Ta2AsP in P-6m2, No. 187; GGA-PBEsol (remark: without LO-TO splitting); ω_max(Γ) 381 cm⁻¹
AlGaAsSb in P3m1, No. 156; MACE-MPA-0 (machine-learned potential) (remark: without LO-TO splitting); ω_max(Γ) 303 cm⁻¹
Si5C2Ge3 in Cm, No. 8; MACE-MPA-0 (machine-learned potential) (remark: without LO-TO splitting); ω_max(Γ) 554 cm⁻¹
Hg2AsI in R3m, No. 160; PET-OMAD-S (machine-learned potential) (remark: without LO-TO splitting); ω_max(Γ) 197 cm⁻¹
SnHfS2Se2 in Pm, No. 6; PBE+D3(BJ) (remark: without LO-TO splitting); ω_max(Γ) 314 cm⁻¹
Ti2W3NbC6 in C2/m, No. 12; PET-OMAD-S (machine-learned potential) (remark: without LO-TO splitting); ω_max(Γ) 705 cm⁻¹
PdCo2Fe3 in Cmmm, No. 65; EAM (force field) (remark: doubtful: it relaxed to a cell whose proportions differ from the given one's by over 8%; without LO-TO splitting); ω_max(Γ) 309 cm⁻¹
NbTaN in P4/nmm, No. 129; PET-MAD-S 1.6 (machine-learned potential) (remark: without LO-TO splitting); ω_max(Γ) 609 cm⁻¹
Ni2GeSi in Pmn21, No. 31; PET-OMat-S (machine-learned potential) (remark: without LO-TO splitting); ω_max(Γ) 384 cm⁻¹
Al5PAs4 in R3m, No. 160; MACE-MPA-0 (machine-learned potential) (remark: without LO-TO splitting); ω_max(Γ) 408 cm⁻¹
Co2Rh in Immm, No. 71; MACE-MPA-0 (machine-learned potential) (remark: without LO-TO splitting); ω_max(Γ) 212 cm⁻¹
Zr3CN in R-3, No. 148; PET-OMat-S (machine-learned potential) (remark: without LO-TO splitting); ω_max(Γ) 544 cm⁻¹
AlScO3 in R3c, No. 161; rigid-ion Morse (force field) (remark: without LO-TO splitting); ω_max(Γ) 827 cm⁻¹
InAgGe2O6 in R-3, No. 148; GGA-PBEsol (remark: without LO-TO splitting); ω_max(Γ) 589 cm⁻¹
CdHgScNa in P4mm, No. 99; GGA-PBEsol (remark: without LO-TO splitting); ω_max(Γ) 176 cm⁻¹
Sn8AuPd in C222, No. 21; GGA-PBE (remark: without LO-TO splitting); ω_max(Γ) 144 cm⁻¹
CuAg in P3m1, No. 156; GGA-PBEsol (remark: without LO-TO splitting); ω_max(Γ) 232 cm⁻¹
Al2CuAu in P21/m, No. 11; GGA-PBEsol (remark: without LO-TO splitting); ω_max(Γ) 358 cm⁻¹
BN in P-6m2, sheet, 3 layers; rev-vdW-DF2 (remark: without LO-TO splitting); ω_max(Γ) 1344 cm⁻¹
NiRuGeSi in P21/m, No. 11; SevenNet-0 (machine-learned potential) (remark: without LO-TO splitting); ω_max(Γ) 373 cm⁻¹
InScN2 in R-3m, No. 166; MACE-MPA-0+D3(BJ) (machine-learned potential) (remark: without LO-TO splitting); ω_max(Γ) 571 cm⁻¹
Al4CuRu in I422, No. 97; GGA-PBEsol (remark: without LO-TO splitting); ω_max(Γ) 367 cm⁻¹
SnPbSTe in R3m, No. 160; GGA-PBEsol (remark: without LO-TO splitting); ω_max(Γ) 162 cm⁻¹
Cd2HgSTe2 in Imm2; PET-MAD-S 1.6+D3(BJ) (machine-learned potential) (remark: without LO-TO splitting); ω_max(Γ) 236 cm⁻¹
Al2Co in P-3m1, No. 164; MEAM (force field) (remark: doubtful: it relaxed to a cell whose proportions differ from the given one's by over 8%; without LO-TO splitting); ω_max(Γ) 375 cm⁻¹
Y2PtPdBi2 in R3m; PET-MAD-S 1.6 (machine-learned potential) (remark: without LO-TO splitting); ω_max(Γ) 179 cm⁻¹
InGaAlN3 in P3m1; GGA-PBE (remark: without LO-TO splitting); ω_max(Γ) 723 cm⁻¹
Al3P2As in P3m1, No. 156; GGA-PBEsol (remark: without LO-TO splitting); ω_max(Γ) 434 cm⁻¹
MoSiC2 in P63mc, No. 186; PET-OMat-S (machine-learned potential) (remark: without LO-TO splitting); ω_max(Γ) 762 cm⁻¹
ZnMg4O5 in I4/mmm, No. 139; GGA-PBEsol (remark: without LO-TO splitting); ω_max(Γ) 629 cm⁻¹
LuNbS6 in Pm; SevenNet-l3i5+D3(BJ) (machine-learned potential) (remark: without LO-TO splitting); ω_max(Γ) 515 cm⁻¹
Fe2MoTi in P4/mmm, No. 123; PET-OMat-S (machine-learned potential) (remark: without LO-TO splitting); ω_max(Γ) 302 cm⁻¹